Calculated properties

Calculations on ordered Rb1.5K0.5LiFeF6 (No. 224) with r²SCAN yield a r²SCAN fraction of the positive part of CTE(300 K) compensated by modes with γi < 0 of 0.00 %.
With r²SCAN, we obtain for Lu3TaO7 (No. 20) a r²SCAN fraction of the positive part of CTE(300 K) compensated by modes with γi < 0 of 26 % and an orientationally averaged coefficient of linear thermal expansion αL at 300 K from fully quasiharmonic r²SCAN calculations of 4.3 10⁻⁶/K.
Calculations on Cu3Sn (No. 194) with r²SCAN yield a r²SCAN fraction of the positive part of CTE(300 K) compensated by modes with γi < 0 of 0.00 % and an orientationally averaged coefficient of linear thermal expansion αL at 300 K from fully quasiharmonic r²SCAN calculations of 22.2 10⁻⁶/K. In the lab, Cu3Sn (phase not stated) shows a linear thermal expansion coefficient of 18.2 10⁻⁶/K.
Calculations on magnesium metaniobate (MgNb2O6) (No. 60) with r²SCAN yield a r²SCAN fraction of the positive part of CTE(300 K) compensated by modes with γi < 0 of 1 %, an orientationally averaged coefficient of linear thermal expansion αL at 300 K from fully quasiharmonic r²SCAN calculations of 6.5 10⁻⁶/K, a r2SCAN linear thermal expansion coefficient (LTEC) along the direction of maximum expansion at 300 K of 6.9 10⁻⁶/K, a lowest linear thermal expansion coefficient in any direction at 300 K (r2SCAN) of 5.8 10⁻⁶/K, a lowest axial thermal expansion coefficient α_min at 300 K from r²SCAN of 5.8 10⁻⁶/K and an axial CTE anisotropy Δα (max − min) at T = 300 K, r2SCAN of 1.2 10⁻⁶/K.